Computed values

Calculations on Hf₂RhPd₃ (space group P4mm) with PET-MAD-S 1.6 (machine-learned potential) yield a GH of 38.44 GPa, a Hill-averaged Young's modulus of 106.9 GPa, a C11 of 189.9 GPa, a C12 of 178.5 GPa, a C13 of 126.0 GPa and a C33 of 220.1 GPa.
Calculations on La₈W₂Te₄SeS (space group C2/m) (on the lattice of La8Sb2Te4SeS) with PET-OMat-S (machine-learned potential) yield a GH of 20.16 GPa, a Hill-averaged Young's modulus of 52.92 GPa, a Poisson's ratio (Hill) of 0.313, a longitudinal wave velocity of the polycrystalline aggregate of 3.325 km/s, a polycrystalline shear wave velocity of 1.736 km/s and a Debye temperature (elastic) of 181.0 K.
Calculations on Zn₄S₂SeTe (space group P3m1) with PET-MAD-S 1.6 (machine-learned potential) yield a GH of 29.85 GPa, a Hill-averaged Young's modulus of 77.28 GPa, a C11 of 103.8 GPa, a C12 of 44.61 GPa, a C13 of 36.07 GPa and a C33 of 124.1 GPa.
Calculations on MgSn₂CdTe₄ (space group P2/m) with BEEF-vdW yield a GH of 19.16 GPa, a Hill-averaged Young's modulus of 49.36 GPa, a Poisson's ratio (Hill) of 0.288, a longitudinal wave velocity of the polycrystalline aggregate of 3.316 km/s, a polycrystalline shear wave velocity of 1.810 km/s and a Debye temperature (elastic) of 190.5 K.
Calculations on LiIrSe₂ (space group P-3m1) (at 4 GPa) with PET-OMat-S (machine-learned potential) yield a GH of 45.19 GPa, a Hill-averaged Young's modulus of 115.5 GPa, a C11 of 195.4 GPa, a C12 of 77.46 GPa, a C13 of 55.32 GPa and a C33 of 88.17 GPa.
Calculations on Ti₆RhPd (space group Pm-3) (on the lattice of V6RhPd) with MACE-MPA-0 (machine-learned potential) yield a GH of 67.05 GPa, a Hill-averaged Young's modulus of 183.2 GPa, a C11 of 317.6 GPa, a C12 of 183.1 GPa, a C44 of 66.93 GPa and a Poisson's ratio (Hill) of 0.366.
With GGA-PBEsol, we obtain for SnGeSi₄N₈ (space group I-4) a GH of 108.1 GPa, a Hill-averaged Young's modulus of 279.0 GPa, a C11 of 324.8 GPa, a C12 of 178.5 GPa and a C13 of 181.5 GPa.
With GGA-PBEsol, we obtain for K4ThO4 (space group C2/m) a GH of 16.87 GPa, a Hill-averaged Young's modulus of 42.70 GPa, a Poisson's ratio (Hill) of 0.266, a longitudinal wave velocity of the polycrystalline aggregate of 3.611 km/s and a polycrystalline shear wave velocity of 2.040 km/s.
With PET-OMAD-S (machine-learned potential), we obtain for MgCd₆S₃Se₄ (space group R3m) a GH of 33.62 GPa, a Hill-averaged Young's modulus of 87.20 GPa, a C11 of 114.0 GPa, a C12 of 48.18 GPa, a C13 of 51.95 GPa and a C33 of 111.7 GPa.
With GGA-PBEsol, we obtain for Ti2Mn2Ni2GaAl (space group P-4m2) a GH of 96.15 GPa, a Hill-averaged Young's modulus of 247.0 GPa, a C11 of 325.2 GPa, a C12 of 111.4 GPa, a C13 of 136.5 GPa and a C33 of 300.7 GPa.
Calculations on WPt7 (space group Fm-3m) with GGA-PBEsol yield a GH of 88.08 GPa, a Hill-averaged Young's modulus of 240.8 GPa, a C11 of 388.1 GPa, a C12 of 257.6 GPa, a C44 of 107.7 GPa and a Poisson's ratio (Hill) of 0.367.
With PET-OMat-S (machine-learned potential), we obtain for Sc₅Cu₄Al (space group P4/mmm) a GH of 37.63 GPa, a Hill-averaged Young's modulus of 98.16 GPa, a C11 of 115.5 GPa, a C12 of 64.31 GPa, a C13 of 71.84 GPa and a C33 of 105.1 GPa.
Calculations on Pt2AgNiSi4 (space group Pm) with MACE-MPA-0 (machine-learned potential) yield a GH of 43.91 GPa, a Hill-averaged Young's modulus of 119.5 GPa, a Poisson's ratio (Hill) of 0.361, a longitudinal wave velocity of the polycrystalline aggregate of 4.639 km/s, a polycrystalline shear wave velocity of 2.165 km/s and a Debye temperature (elastic) of 295.4 K.
With PET-OMAD-S (machine-learned potential), we obtain for Ti₃Ta₂N₄ (space group C2/m) (at 4 GPa) a GH of 133.8 GPa, a Hill-averaged Young's modulus of 346.5 GPa, a Poisson's ratio (Hill) of 0.294, a longitudinal wave velocity of the polycrystalline aggregate of 6.796 km/s, a polycrystalline shear wave velocity of 3.668 km/s and a Debye temperature (elastic) of 558.1 K.
With MACE-MPA-0 (machine-learned potential), we obtain for In₅N₄As (space group R3m) a GH of 33.23 GPa, a Hill-averaged Young's modulus of 88.98 GPa, a C11 of 138.8 GPa, a C12 of 62.25 GPa, a C13 of 65.75 GPa and a C33 of 165.3 GPa.
With MACE-MPA-0 (machine-learned potential), we obtain for antifluorite Li₂Te a GH of 20.81 GPa, a Hill-averaged Young's modulus of 49.04 GPa, a C11 of 47.13 GPa, a C12 of 14.54 GPa, a C44 of 24.51 GPa and a Poisson's ratio (Hill) of 0.178.